First-principles data

Formula	Symmetry	System	Theory	Remark	Result
the aqueous oxidation of the In-As bond of InCl2(H2O)-AsH2 (a cluster model of InAs) by H2O2	-	3 further explicit waters, etchant at 1 mol/L, an alternative to the lowest path found, multistep oxidation	PBE0-D3(BJ)/SMD//B3LYP-D4	this method missed its lab check; rough, as a constrained structure stands in for a saddle; the metal has fewer neighbors than in many solids, so may react far more easily than its film; the metal may hold too few waters; ωB97M-V's barriers on metals are below measured ones	Δ‡G at 25 °C (greatest increase from the reactants or any preceding local minimum) 95.1 kJ/mol
Mo thermal ALD on Mo(321) with MoF6 as the precursor and Si2H6 as the co-reactant	-	doses: 10 Pa for 2 s then 100 Pa for 10 s, with 5 s purges	a mean-field microkinetic model on r²SCAN+rVV10//rev-vdW-DF2 (worse than guessing on published processes)	this model missed its lab check; every site acts as a step edge in the model; some by-products' volatility is assumed; self-limited growth	net growth per cycle (GPC) of Mo at 100 °C 1.5 atoms/nm²; net growth per cycle (GPC) of Mo at 300 °C 9.4 atoms/nm²; net growth per cycle (GPC) of Mo at 400 °C 9.6 atoms/nm²
Cu (111), bare	-	reaction HfCl4 → HfCl3* + Cl* at a full inhibitor layer of butylamine (bound by BuNH2 → C4H10N* + ½ H2; 6.1 per nm²), 1.48 nm² periodic slab, gas held at 10 Pa	transition-state theory on optB88-vdW//r²SCAN+rVV10	not checked against measurements; an inhibitor lifts off the surface, over an unknown barrier; from a constrained structure, not a true saddle; includes a rearrangement of the surface; the inhibitors move aside, over an unknown barrier; with estimated vibrations	Arrhenius parameter Ea for the rate constant from the adsorbed state at 250 °C 0.62 eV; log10 of the forward rate constant from the adsorbed state (s⁻¹) at 250 °C 6.8; log10 of the forward rate per site in s⁻¹ at 250 °C, ignoring the reverse reaction -2.8
the gas-phase dissociative electron attachment e⁻ + MoCl(OH) → Mo(OH) + Cl⁻	-	-	PBE0-D3(BJ)//ωB97X-D3(BJ)	not checked against measurements	thermodynamic threshold energy at 0 K 0.68 eV
isolated system of one neutral chlorine atom and one neutral arsenic atom	-	lowest state found, impact parameter b = 0, vs. Ecm	scalar-relativistic CCSD(T)	not checked against measurements	classical turning point at 1 eV 1.677 Å; classical turning point at 3 eV 1.608 Å; classical turning point at 10 eV 1.460 Å; classical turning point at 30 eV 1.262 Å; classical turning point at 100 eV 0.993 Å; classical turning point at 300 eV 0.735 Å
Pd adatom on free-standing 1H-MoSe2 monolayer with a MoSe_3 vacancy cut from the upper face, one Mo removed with three of its Se neighbours	-	adsorbed from above	r²SCAN+rVV10	-	Pd Bader charge -0.11 e; local magnetic moment on the Pd atom from Hirshfeld partitioning 0.00 μB; M_tot 0 μB; shortest palladium–selenium distance 2.41 Å; shortest palladium–molybdenum distance 3.02 Å
an isolated pair of neutral Fe and Te atoms	-	lowest electronic state found, spin-unrestricted	scalar-relativistic r²SCAN	-	total spin squared ⟨S²⟩ at an interatomic distance of 0.7 Å 2.01; total spin squared ⟨S²⟩ at an interatomic distance of 0.8 Å 0.00; total spin squared ⟨S²⟩ at an interatomic distance of 0.9 Å 0.00; total spin squared ⟨S²⟩ at an interatomic distance of 1 Å 2.01; total spin squared ⟨S²⟩ at an interatomic distance of 1.1 Å 2.04; total spin squared ⟨S²⟩ at an interatomic distance of 1.2 Å 2.04
HF2⁻-induced rupture of the Si–H bond of Si(OH)2F-H in aqueous media	-	3 extra explicit H2O, [etchant] = 1 M, associative pathway	DLPNO-CCSD(T)/CBS//B3LYP-D4 plus ωB97M-V/SMD solvation	this method missed its lab check	ΔG of the reactant complex vs. separated reactants (25 °C) 8.8 kJ/mol; G_rel of the 1st TS (forming Si–F bond, 25 °C, zero at separated reactants) 22.4 kJ/mol; ΔG of the adduct intermediate with respect to the separate reactants at 25 °C 4.6 kJ/mol; free energy of the second transition state (Si–H bond breaking and hydrogen transfer) with respect to the isolated reactants at 25 °C 59.2 kJ/mol; Gibbs free energy of the product complex relative to the separated reactants at 25 °C -104.1 kJ/mol
InGaZnO4	P2/m	defect pair of a Sn atom occupying a Ga lattice site and a Li atom occupying a Zn lattice site, no cation disorder, lowest-energy defect geometry at each charge	DD-r²SCAN	the supercell may bias an open shell's anisotropy; not checked against measurements	gradient of formation energy against tensile biaxial strain, (001) plane, charge +1, p-type limit (EF at VBM) -20 meV/%; dE_f/dε (uniaxial stress ∥ [100], tensile ε > 0, q = +1, EF = E_VBM) -10 meV/%
gaseous PH2(SMe)	-	name: (methanethiolato)phosphine	r²SCAN-D4//ωB97X-D3(BJ)	not checked against measurements; the ion is at best metastable	EA_adiab -0.01 eV; vertical electron detachment energy of the anion 1.24 eV
isolated system of one neutral argon atom and one neutral arsenic atom	-	lowest-lying electronic state obtained	scalar-relativistic r²SCAN	-	HOMO eigenvalue at an interatomic distance of 3 Å -5.84 eV; HOMO eigenvalue at an interatomic distance of 3.25 Å -6.06 eV; HOMO eigenvalue at an interatomic distance of 3.5 Å -6.18 eV
low quartz (SiO2)	-	defect pair of Cu at an interstitial site and a C atom occupying an O lattice site, charge +1, spin 1, about C1 symmetry, nucleus: O with 2 Si at 1.61 to 1.62 Å, 2.7 Å from the atom with the most spin	HSE06	the ground state is unsure	Np↑ − Np↓ in the atom's PAW sphere 0.024 electrons